Calculated properties

## gas-phase ion-pair formation e⁻ + GeH3(hmds) → GeH3⁻ + hmds⁺ (rearranged) + e⁻, hmds: bis(trimethylsilyl)amido
r²SCAN-D4//ωB97X-D3(BJ) results
remark: not checked against measurements
thermochemical threshold Eth(0 K): 7.68 eV

## C2H4(ads) → CH2CH(ads) + H(ads) on Al/Cu-terminated θ-CuAl2(101)
harmonic transition-state theory on r²SCAN+rVV10//rev-vdW-DF2 results
remark: the same calculation in rev-vdW-DF2 missed its lab check on barriers
log10 of the forward rate constant in s⁻¹ at 200 °C: 2.9
log10 of the forward rate constant in s⁻¹ at 300 °C: 4.7
log10 of the forward rate constant in s⁻¹ at 400 °C: 5.9
log10 of the reverse rate constant in s⁻¹ at 300 °C, per site at unit coverages: 1.4
log10 of the reactive sticking probability at 300 °C: -6.7

## the reaction Ru(cymene)(chd)* → Ru(chd)* + cymene* on Ru(0001) precovered with 5.0 O per nm², 1.59 nm² cell, chd: 1,3-cyclohexadiene, cymene: p-cymene
r²SCAN+rVV10//rev-vdW-DF2 results
remark: the same calculation in rev-vdW-DF2 missed its lab check on clean surfaces' barriers; any barrier to entering the layer is left out; DFT didn't follow the whole path
transition-state energy referenced to the vapor-phase reactant: -1.05 eV

## amorphous In-Ga-Zn oxide (In:Ga:Zn = 3:2:1), O atom (bonded to 3 In and 1 Ga; 2.72 Å from the defect) at interstitial H (charge -1; as a hydroxyl; nearest metals Ga at 2.3 Å, Ga at 2.5 Å, In at 2.6 Å, In at 3.1 Å and In at 3.2 Å)
LAK on r²SCAN geometries results
remark: such values missed their lab check; a learned potential made the glass; metals trap two of the electrons, and in HSE06 such forms are almost never as stable as charge +1; includes a lasting rearrangement of the glass
¹⁷O C_Q: 2.48 MHz

## trigonal V2N (space group P-31m), diffusion of interstitial O
RPBE on rescaled r²SCAN geometries results
remark: not checked against measurements
migration energy for three-dimensional diffusion excluding zero-point energy: 2.46 eV
3D diffusion barrier with r2SCAN zero-point correction: 2.44 eV

## amorphous Ga-Zn oxide (Ga:Zn = 1:1), O atom (bonded to 2 Ga and 1 Zn; 2.69 Å from the defect) at an O vacancy holding one H (charge +1; as H on metal; the missing O was bonded to 3 Ga; nearest metals Ga at 1.9 Å, Ga at 2.4 Å, Ga at 2.8 Å, Zn at 2.9 Å and Zn at 3.4 Å)
r²SCAN results
remark: not checked against measurements; a learned potential made the glass; without the cell's charged background, about 0.2 eV higher per unit of positive charge; with the core hole its sign may differ
O 1s XPS binding energy shift (initial-state approximation) referenced to the mean of all O sites in the defect-free film: 0.28 eV
initial-state contribution to the O 1s binding energy shift, referenced to the same atom with no defect present: 0.42 eV

## 4H-SiC, Cl on the C site paired with Be on the Si site, 4H polytype, charge -1, on the Si site with 4 C at 1.88 to 1.89 Å and the C site with 4 Si at 1.88 to 1.90 Å, atom: Be with 3 C at 1.81 Å and 1 Cl at 2.22 Å, part of the defect
PBEsol ΔSCF on r²SCAN geometries results
remark: such values missed their lab check, which had only other elements
Be 1s BE shift referenced to the beryllium-on-silicon defect with charge -2: 1.09 eV

## vapor-phase conversion of Pt(PF3)3 into PtHI(PF3)3 via HI oxidative addition
transition-state theory with Eckart tunneling on PW6B95-D3(BJ)//ωB97X-D3(BJ) results
remark: the same calculation in ωB97M-V missed its lab check on rates; a lower saddle may exist; part of the path wasn't followed, so the barrier may be higher; overstated, as the saddle lies below the reactants; may be far slower at low pressure
log10 k_HPL at 100 °C (k in cm³/molecule/s): -11.7
log10 k_HPL at 200 °C (k in cm³/molecule/s): -12.0
log10 k_HPL at 300 °C (k in cm³/molecule/s): -12.2
log10 k_HPL at 400 °C (k in cm³/molecule/s): -12.3

## amorphous Si3N4 surface carrying 4.3 × 10¹⁴ NH2/cm² and 4.3 × 10¹⁴ NH/cm², band of the wag of NH2 bonded to Si (one mode per cell) at the reacting site before the step N-H* + HfCl4 → N-HfCl3* + HCl, A_cell = 1.2 nm²
rev-vdW-DF2 results
remark: such values missed their lab check in r2SCAN+rVV10; one small patch, and a learned potential made the glass
harmonic vibrational frequency: 661 cm⁻¹

## gaseous Co(CO)(NO)(NMe3), name: carbonyl(nitrosyl)(trimethylamine)cobalt
ωB97M-V//ωB97X-D3(BJ) results
remark: spin-contaminated
energy of the relaxed cation relative to the cation at the neutral geometry: -0.29 eV

## aqueous HCl + Al(NH2)2(NH3)(NHAl(NH2)2(NH3)) reaction that gives AlCl(NH2)2(NH3) + Al(NH2)3(NH3), un-ionized molecules at 1 M in pure water, without explicit solvation
r²SCAN-D4/SMD//B3LYP-D4 results
remark: checked against only a few measurements
reaction free energy at 25 °C: -97.3 kJ/mol

## wurtzite AlN (space group P63mc), Ge on Al's site next to Hf on Al's site, charge +1, spin 1/2, about C1 symmetry, nucleus: N with 2 Al at 1.87 to 1.88 Å, 1 Ge at 1.94 Å and 1 Hf at 2.05 Å, 1.94 Å from the atom with the most spin
PBEsol on HSE06 geometries results
remark: this charge is never the stable one
isotropic ¹⁴N hfcc: 35.8 MHz
¹⁴N anisotropic hyperfine constant b (A∥ = a + 2b): 4.93 MHz
net spin within the atom's Voronoi cell: 0.110 electrons